Simulation summary

VF₄ (P2₁/c); r²SCAN+U+rVV10; average phonon frequency of the V atoms: 348 cm^-1; average phonon frequency of the F atoms: 323 cm^-1
GeO₂ (C2); DFT-r2SCAN; C11: 50.3 GPa; C12: 14.1 GPa; C13: 16.9 GPa; C22: 58.0 GPa; C23: 9.2 GPa; C33: 74.1 GPa
BiScO3 (C2/c); DFT-r2SCAN; √⟨u²⟩ per Cartesian component for Bi at 298 K: 0.082 angstrom; √⟨u²⟩ per Cartesian component for Sc at 298 K: 0.070 angstrom; √⟨u²⟩ per Cartesian component for O at 298 K: 0.096 angstrom
YWN3 (C2/c); DFT-r2SCAN; high-frequency edge of the phonon DOS: 1053 cm^-1; first moment of the normalized phonon density of states: 393 cm^-1; θ_D (from mean phonon frequency): 753 K; maximum phonon gap width Δω_max: 209 cm^-1; zero-point vibrational energy: 73.0 meV atom⁻¹; c_V(298 K): 0.291 J/(g K)
Al₅Sb₃Te₃ (Pmm2), temperature: 600 K; r²SCAN+rVV10; κ_ph ∥ a: 5.3 W/m·K; lattice contribution to the b-axis thermal conductivity: 2.3 W/m·K; κ_L along c: 2.9 W/m·K
Ca3Pb (Pm-3m); r²SCAN + SOC (remark: The undoped crystal's own electrons and holes change the coefficient by 10 μV/K or more up to 10²⁰ per cm³ at 300 K, up to 10²¹ at 600 K and up to 10²¹ at 900 K, and the second set's often at heavier doping and lower temperature too. Those values, of which some even have their sign reversed, hang on the overlap, and on giving electrons and holes the same relaxation time. r2SCAN can close a real gap. HSE06 gives these bands no gap); S (undoped, 300 K): -15 μV K⁻¹; S (undoped, 600 K): -23 μV K⁻¹; S (undoped, 900 K): -35 μV K⁻¹
CuScTe₂ (C2/m), temperature: 300 K; r²SCAN+rVV10; a-axis lattice thermal conductivity of a single 100 nm grain: 1.4 W/m·K; lattice contribution to the thermal conductivity along b within one grain of size 100 nm: 2.1 W/m·K; lattice thermal conductivity along the c axis within a single 100 nm grain: 1.4 W/m·K
BaGe₆ (Cmcm); DFT-r2SCAN; energy below which phonons contribute half of the electrical resistivity at 77 K: 8.9 meV